At the ωB97X-D3(BJ) level, the protolytic elimination of HCl from SnCl4 + HI to form SnCl3I in the gas phase shows a distance between the newly bonded Sn and I atoms in the first product of 2.59 Å, a Mayer bond order of the new Sn-I bond in the first product of 1.11, a q_Sn (Hirshfeld, product 1) of 0.49 e, a H-Cl bond length in the second product (bond formed by the reaction) of 1.28 Å and a BO_Mayer(H–Cl) of the new bond in product 2 of 0.99.